DFT results

AlB5N6 in Cm, -3.6% biaxial strain in the (100) plane; DFT-LDA; lattice constant a: 14.02 Å; lattice constant b: 2.521 Å; lattice constant c: 4.146 Å; density: 3.743 g/cm³; mean distance to the nearest neighbour: 1.537 Å; shortest distance from N to its first shell of neighbours: 1.474 Å
HfSi2Zr in Pmmm; PET-OMAD-S (machine-learned potential); volume: 17 Å³/atom
Mg3CdZn2O6 in Cm, +1.2% biaxial strain in the (001) plane; PBEsol+D3; volume: 13 Å³/atom
Ti2ZrMoSi4 in C2/m; TPSS; density of states within about 0.2 eV of the Fermi level: 0.537 states/eV per atom
Hg2STe in R3m, -0.75% [11-20] uniaxial strain; DFT (PBEsol); density of states within about 0.2 eV of the Fermi level: 0.075 states/eV per atom
AlAs2Ga in P3m1; HSE06@PBE; theoretical band gap: 1.3 eV
BrCd4PTe2 in Pmm2; PET-OMat-S+D3(BJ) (machine-learned potential); lowest optical phonon at the zone centre (negative if imaginary): 25.30 cm⁻¹
As4In5N in R3m, shear strain of +6.75% between the [0001] and [1-100] directions; PET-OMat-S (machine-learned potential); energy relative to the unstrained cell: 8.045 meV/atom; shear stress: 1.380 GPa
carbon dioxide (CO2) in P43212; r2SCAN meta-GGA; theoretical band gap: 7.4 eV
MoSi6TaV in P2, +1.2% (001) biaxial strain; PET-OMat-S (machine-learned potential); volume: 14 Å³/atom
NaAgClBr in R3m, -0.75% biaxial strain in the (0001) plane; DFT (PBEsol); lowest optical phonon at the zone centre (negative if imaginary): 74.62 cm⁻¹; mean electronic relative permittivity: 3.879
Al2Ga2N3P in Pm; DFT (PBEsol); energy of formation: -0.7 eV/atom